formula & case & functional & remark & polarization switching barrier [meV per formula unit] & energy offset of the reversed-polarization state from the starting state, without dopant migration [meV per formula unit] & P$_s$ along c (ΔP/2) [μC/cm2] \\
\hline
ZrO$_2$ (polar orthorhombic, No. 29) doped with Ba and W on 6.25% and 6.25% of the cation sites respectively & σ = 0, Zr$_{28}$Ba$_2$W$_2$O$_{64}$ SQS (one configuration), homogeneous P reversal through Pbcm, O anions traversing the metal planes & PBEsol & not checked against measurements & 103.9 & -2.3 & 75.1 \\
polar o-Hf$_{0.5}$Zr$_{0.5}$O$_2$ with 3.12% of the cations replaced by Sr and 1.56% of the O sites left vacant as compensation & uniform switching with polar-spacer interchange, (001) film, ε$_{biax}$ = +1%, one quasirandom Zr$_{16}$Hf$_{15}$SrO$_{63}$ cell & r2SCAN & not checked against measurements & 24.6 & 14.4 & 43.6 \\